| Compound | Theory | Remark | Result |
|---|---|---|---|
| Mn diffusion along the Σ7 (111) twist grain boundary in fcc Cu | DFT (PBEsol) | the same calculation in r2SCAN missed its lab check | activation energy Q for diffusion parallel to [3-2-1], incl. any defect formation 1.54 eV; activation energy Q for diffusion parallel to [14-5], incl. any defect formation 1.54 eV; minimum activation energy over directions, referenced to bulk diffusion -0.48 eV; activation energy of the triple product sδD_gb minus that of bulk diffusion (easiest direction) -0.50 eV |
| Re diffusion along the Σ7 (21-30)[0001] symmetric tilt grain boundary in hcp Ru | DFT (PBEsol) | the same calculation in r2SCAN missed its lab check | activation energy Q for diffusion parallel to [0001], incl. any defect formation 2.64 eV; activation energy Q for diffusion parallel to [4-510], incl. any defect formation 3.81 eV |
| W diffusion along the Σ5 (310)[001] symmetric tilt grain boundary in bcc Mo | DFT (PBEsol) | the same calculation in r2SCAN missed its lab check | activation energy Q for diffusion parallel to [001], incl. any defect formation 2.85 eV; activation energy Q for diffusion parallel to [1-30], incl. any defect formation 3.39 eV; minimum activation energy over directions, referenced to bulk diffusion -1.62 eV; activation energy of the triple product sδD_gb minus that of bulk diffusion (easiest direction) -1.61 eV |